First-principles data

Task: estimate the r²SCAN+rVV10 result for La<sub>6</sub>GeAs<sub>3</sub>P<sub>2</sub> in C2/m, monoclinic.
Answer: unscreened plasma energy of the conduction electrons 2.17 eV, lowest unscreened intraband plasma energy over electric-field directions 1.95 eV, first (lowest) plasmon energy 10.53 eV, total solar absorptance of an opaque surface 65 %, luminous transmittance of a 10 nm thick film 50 % and width of the hyperbolic frequency range 0.00 eV

Q: What does DFT-r2SCAN give for Sc<sub>2</sub>MnZn<sub>3</sub> in P6<sub>3</sub>/mmc, hexagonal?
A: The unscreened plasma energy of the conduction electrons is 3.94 eV, the lowest unscreened intraband plasma energy over electric-field directions is 3.01 eV, the first (lowest) plasmon energy is 13.62 eV, the −ε′/ε″ (633 nm) is 0.46, the total solar absorptance of an opaque surface is 40 % and the luminous transmittance of a 10 nm thick film is 34 %.

Task: estimate the DFT-r2SCAN result for Ba<sub>2</sub>Pt<sub>3</sub> in Cmce, orthorhombic.
Answer: unscreened plasma energy of the conduction electrons 2.55 eV, lowest unscreened intraband plasma energy over electric-field directions 1.48 eV, first (lowest) plasmon energy 10.28 eV, total solar absorptance of an opaque surface 54 %, luminous transmittance of a 10 nm thick film 32 % and width of the hyperbolic frequency range 0.00 eV

Task: estimate the DFT-r2SCAN result for Ni<sub>5</sub>In<sub>3</sub>Ge<sub>2</sub> in Cmcm, orthorhombic.
Answer: unscreened plasma energy of the conduction electrons 4.50 eV, lowest unscreened intraband plasma energy over electric-field directions 3.19 eV, first (lowest) plasmon energy 14.46 eV, −ε′/ε″ (633 nm) 0.01, total solar absorptance of an opaque surface 44 % and luminous transmittance of a 10 nm thick film 32 %

Task: estimate the DFT-r2SCAN result for Y6AsSe5 in C2/m.
Answer: unscreened plasma energy of the conduction electrons 4.47 eV, lowest unscreened intraband plasma energy over electric-field directions 4.07 eV, first (lowest) plasmon energy 2.34 eV, energy width of the transparent range above the plasmon 0.00 eV, −ε′/ε″ (633 nm) 1.7 and total solar absorptance of an opaque surface 37 %

Task: estimate the DFT-r2SCAN result for BaIn<sub>5</sub> in P6/mmm, hexagonal.
Answer: unscreened plasma energy of the conduction electrons 5.50 eV, lowest unscreened intraband plasma energy over electric-field directions 3.36 eV, first (lowest) plasmon energy 10.50 eV, −ε′/ε″ (633 nm) 1.2, total solar absorptance of an opaque surface 25 % and luminous transmittance of a 10 nm thick film 23 %

Q: What does DFT-r2SCAN give for Sc<sub>2</sub>MoRu<sub>3</sub> in Cmmm, orthorhombic?
A: The unscreened plasma energy of the conduction electrons is 4.40 eV, the lowest unscreened intraband plasma energy over electric-field directions is 3.27 eV, the first (lowest) plasmon energy is 10.86 eV, the total solar absorptance of an opaque surface is 40 %, the luminous transmittance of a 10 nm thick film is 12 % and the width of the hyperbolic frequency range is 0.00 eV.

Q: What does DFT-r2SCAN give for Th<sub>2</sub>PtP<sub>2</sub> in P6<sub>3</sub>/mmc, hexagonal?
A: The unscreened plasma energy of the conduction electrons is 2.22 eV, the lowest unscreened intraband plasma energy over electric-field directions is 1.95 eV, the first (lowest) plasmon energy is 16.25 eV, the total solar absorptance of an opaque surface is 52 %, the luminous transmittance of a 10 nm thick film is 41 % and the width of the hyperbolic frequency range is 0.00 eV.

Task: estimate the r²SCAN+rVV10 result for Ac<sub>2</sub>Ni<sub>2</sub>I in P-6m2, hexagonal.
Answer: unscreened plasma energy of the conduction electrons 2.52 eV, lowest unscreened intraband plasma energy over electric-field directions 1.40 eV, first (lowest) plasmon energy 11.40 eV, total solar absorptance of an opaque surface 51 %, luminous transmittance of a 10 nm thick film 40 % and width of the hyperbolic frequency range 0.00 eV

Q: What does DFT-r2SCAN give for Sr<sub>3</sub>In in P4/mmm, tetragonal?
A: The unscreened plasma energy of the conduction electrons is 3.43 eV, the first (lowest) plasmon energy is 8.72 eV, the −ε′/ε″ (633 nm) is 1.3, the total solar absorptance of an opaque surface is 34 %, the luminous transmittance of a 10 nm thick film is 61 % and the width of the hyperbolic frequency range is 0.00 eV.

Q: What does DFT-r2SCAN give for Ca<sub>2</sub>RhGa<sub>3</sub> in P6<sub>3</sub>/mmc, hexagonal?
A: The unscreened plasma energy of the conduction electrons is 4.01 eV, the lowest unscreened intraband plasma energy over electric-field directions is 3.41 eV, the first (lowest) plasmon energy is 13.54 eV, the total solar absorptance of an opaque surface is 43 %, the luminous transmittance of a 10 nm thick film is 22 % and the width of the hyperbolic frequency range is 0.00 eV.

Task: estimate the DFT-r2SCAN result for Ca<sub>2</sub>ScRh<sub>5</sub>B<sub>2</sub> in P4/mbm, tetragonal.
Answer: unscreened plasma energy of the conduction electrons 4.01 eV, lowest unscreened intraband plasma energy over electric-field directions 3.92 eV, first (lowest) plasmon energy 12.53 eV, −ε′/ε″ (633 nm) 0.10, total solar absorptance of an opaque surface 43 % and luminous transmittance of a 10 nm thick film 33 %